Computed values

Calculations on magnesium-site silver in Mg6SnO8 [Fm-3m] (1/24 substitution) with r²SCAN yield a calculated widest gap near the Fermi level of 2.880 eV and a calculated gap between filled and empty levels of 0.484 eV.

With GGA-PBEsol, we obtain for In2Al5P2As5 [R3m] a formation energy of -0.37 eV/atom.

With HSE06, we obtain for the (10-11) facet of CaZrO3 (calcium zirconium trioxide) [R-3] (9.2 Å thick film) an ionization potential of 6.13 eV.

Calculations on Sr3CaIr2Au2In8 [Cm] with GGA-PBEsol yield a volume of 23.7 Å³/atom.